DFT results

1. Cu(100) (clean surface), tetrakis(dimethylamido)hafnium adsorbed on a full inhibitor layer of butanethiol (bound by BuSH → C4H9S* + ½ H2; 5.9 per nm²), 1.01 nm² cell: r2SCAN+rVV10 minimum interatomic distance between Hf of the adsorbed molecule and H of the inhibitor layer 3.29 Å, elevation of the precursor's Hf above the highest non-hydrogen atom of the undisturbed layer 3.7 Å, net Bader charge of the adsorbed molecule 0.02 e
2. wurtzite-structure (B4) CoO(0001) with 5.7 bridging OH per nm², standing in for the native oxide of cobalt, HfCl4 adsorbed on a full inhibitor layer of 3-hexyne (bound by hexyne + H* → C6H11*; 2.8 per nm²), 1.40 nm² cell: r2SCAN+rVV10 minimum interatomic distance between Hf of the adsorbed molecule and H of the inhibitor layer 2.89 Å, elevation of the precursor's Hf above the highest non-hydrogen atom of the undisturbed layer 2.3 Å, net Bader charge of the adsorbed molecule 0.00 e
3. amorphous Si3N4 with 4.3×10¹⁴ cm⁻² NH2 and 4.3×10¹⁴ cm⁻² NH, tetrakis(dimethylamido)hafnium adsorbed on a full inhibitor layer of octylphosphonic acid (bound by OctPO3H2 + NH2* → PC8H18O3* + NH3; 4.3 per nm²), 1.16 nm² cell: r2SCAN+rVV10 (remark: one patch of a glass that a learned potential made; the slab has a lower form) minimum interatomic distance between Hf of the adsorbed molecule and H of the inhibitor layer 3.14 Å, elevation of the precursor's Hf above the highest non-hydrogen atom of the undisturbed layer 2.3 Å, net Bader charge of the adsorbed molecule 0.02 e
4. Ru(0001) (clean surface), tetrakis(dimethylamido)hafnium adsorbed on a full inhibitor layer of diethyl disulfide (bound by Et2S2 → 2 C2H5S*; 2.5 per nm²), 1.57 nm² cell: r2SCAN+rVV10 minimum interatomic distance between Hf of the adsorbed molecule and H of the inhibitor layer 3.27 Å, elevation of the precursor's Hf above the highest non-hydrogen atom of the undisturbed layer 3.7 Å, net Bader charge of the adsorbed molecule 0.02 e
5. hydroxylated (0001) surface of hexagonal La2O3 with 10.0 OH groups per nm², tetrakis(dimethylamido)hafnium adsorbed on a full inhibitor layer of aniline (bound by aniline + OH* → C6H6N* + H2O; 3.3 per nm²), 1.20 nm² cell: r2SCAN+rVV10 (remark: the slab has a lower form; the surface has many forms, and lower ones may exist) minimum interatomic distance between Hf of the adsorbed molecule and H of the inhibitor layer 3.10 Å, elevation of the precursor's Hf above the highest non-hydrogen atom of the undisturbed layer 2.2 Å, net Bader charge of the adsorbed molecule 0.01 e
6. (2×1)-O/W(110) with 1/2 ML of O at 3-fold sites, tetrakis(dimethylamido)hafnium adsorbed on a full inhibitor layer of aniline (bound by aniline → C6H6N* + ½ H2; 3.5 per nm²), 1.70 nm² cell: r2SCAN+rVV10 minimum interatomic distance between Hf of the adsorbed molecule and H of the inhibitor layer 3.12 Å, elevation of the precursor's Hf above the highest non-hydrogen atom of the undisturbed layer 3.7 Å, net Bader charge of the adsorbed molecule 0.01 e
7. pristine cubic TaN(100), distorted, HfCl4 adsorbed on a full inhibitor layer of acetic acid (bound by AcOH → C2H3O2* + ½ H2; 5.2 per nm²), 1.54 nm² cell: r2SCAN+rVV10 (remark: its electronic state is in doubt; the ideal slab's distortion is peculiar to this cell) minimum interatomic distance between Hf of the adsorbed molecule and H of the inhibitor layer 3.22 Å, elevation of the precursor's Hf above the highest non-hydrogen atom of the undisturbed layer 3.5 Å, net Bader charge of the adsorbed molecule -0.16 e
8. hydroxylated (0001) surface of wurtzite ZnO with 5.6 bridging OH groups per nm², tetrakis(dimethylamido)hafnium adsorbed on a full inhibitor layer of butanethiol (bound by BuSH + OH* → C4H9S* + H2O; 5.5 per nm²), 1.44 nm² cell: r2SCAN+rVV10 (remark: the polar slab has an unscreened field) minimum interatomic distance between Hf of the adsorbed molecule and H of the inhibitor layer 3.31 Å, elevation of the precursor's Hf above the highest non-hydrogen atom of the undisturbed layer 3.9 Å, net Bader charge of the adsorbed molecule 0.02 e
9. amorphous HfO2 with 6.7 OH/nm², tetrakis(dimethylamido)hafnium adsorbed on a full inhibitor layer of phenylphosphonic acid (bound by PhPO3H2 + OH* → PC6H5O3* + H* + H2O; 3.3 per nm²), 1.19 nm² cell: r2SCAN+rVV10 (remark: one patch of a glass that a learned potential made) minimum interatomic distance between Hf of the adsorbed molecule and H of the inhibitor layer 2.94 Å, elevation of the precursor's Hf above the highest non-hydrogen atom of the undisturbed layer 0.7 Å, net Bader charge of the adsorbed molecule 0.02 e
10. bare CoSi2(111), ending in a Si-Co-Si trilayer, HfCl4 adsorbed on a full inhibitor layer of butanethiol (bound by BuSH → C4H9S* + H*; 3.6 per nm²), less one molecule per cell,, 1.10 nm² cell: r2SCAN+rVV10 minimum interatomic distance between Hf of the adsorbed molecule and H of the inhibitor layer 2.84 Å, elevation of the precursor's Hf above the highest non-hydrogen atom of the undisturbed layer -0.8 Å, net Bader charge of the adsorbed molecule -0.03 e